Simulation summary

formula  system  functional  remark  result
heterophase boundary joining fcc Cu(111) to C40-structured VSi2(0001)  layers bottom-up, 3:1 surface cells, max. strain 1.7%, close-packed directions parallel  DFT (PBEsol)  the same calculation in r2SCAN missed its lab check; an idealized interface  interfacial work of adhesion, VSi2 overlayer on Cu 3.13 J/m^2
reaction TiHF(g) + e⁻ → TiH(g) + F⁻(g)  -  PBE0-D3(BJ)//ωB97X-D3(BJ)  not checked against measurements  thermochemical threshold at 0 K 2.94 eV